DFT results

RPBE//rev-vdW-DF2 gives the reaction Co(EtCp)2(g) + Al(CH3)3(g) → CoAl(s) + 19/9 cyclo[C(CHCH3)CHCHCHCH](g) + 11/18 H2(g) + 20/9 CH4(g) (remark: this method missed its lab check, putting depositions too far uphill) a reaction energy (electronic) of -0.71 eV, a Gibbs free energy change at 200 °C for gaseous reactants and products each at 1 bar of -2.58 eV, a Gibbs free energy change at 300 °C for gaseous reactants and products each at 1 bar of -2.92 eV and a Gibbs free energy change at 400 °C for gaseous reactants and products each at 1 bar of -3.27 eV.
HSE06 on r2SCAN geometries predicts that a Ga atom (bonded to 4 O; 2.88 Å from the defect) at an O vacancy with one H 3.3 Å away (charge -1; as H on metal; the missing O was bonded to 1 In and 2 Ga; the metals nearest to the vacant site are In at 1.5 Å, Ga at 1.7 Å, Ga at 2.7 Å, Ga at 3.5 Å and In at 3.7 Å) in amorphous indium gallium oxide with an atomic In:Ga ratio of 1:1 (remark: such values missed their lab check; a learned potential made the glass; metals trap two of the electrons, and in HSE06 such forms are almost never as stable as charge +1) has a ⁷¹Ga NMR quadrupolar coupling parameter C_Q of 32.3 MHz.
HSE06-D3(BJ)//r2SCAN+rVV10 gives the etch step *GaF2 + HF(g) → *GaF2-F + H (on 1 N) (HF splitting its H-F bond) on (0001) surface of GaN with an F : top-Ga ratio of 3 : 4 (1.05 nm² cell) (remark: not checked against measurements; the polar slab has an unscreened field) an adsorption energy of the unreacted molecule (negative = exothermic) of -1.10 eV.
rev-vdW-DF2 predicts that HCHO* on Rh(111) bearing 2.5 pre-adsorbed N,N′-dimethylacetamidinate (Me-amd) ligands per nm² (1.57 nm² cell, Me-amd: N,N'-dimethylacetamidinate) has a q_ads (Bader) of -0.53 e, a change in surface work function after adsorption of 0.02 eV and a highest-frequency harmonic mode of the adsorbate of 2917 cm⁻¹.